{"compound": "NiTi6N4", "space_group": "I4/mmm", "method": "r²SCAN", "volume [Å³/atom]": 10.9}